Calculated properties

Formula  Case  Functional  Remark  Reactive adsorption energy from the gas (negative if exothermic) [eV]
CF₂ adsorbed on fluorinated monoclinic HfO₂(001) with 7.6 bridging F per nm²  coverage 0.95 per nm², reacted: split into CF (on Hf and O) and F (on Hf), 1 C-F bond opened  RPBE-D3//r2SCAN+rVV10  not checked against measurements; one of several forms of this termination; the surface is metastable, as it has a lower form; other products may be lower  -2.23
ClF₃ on the Ge(100)-(2×1):Cl surface, one Cl on every dimer atom  coverage 0.78 per nm², reacted: split into Cl (on Ge) and 3 × F (on Ge), 3 Cl-F bonds opened  ωB97M-V//r2SCAN+rVV10  not checked against measurements; other products may be lower  -8.26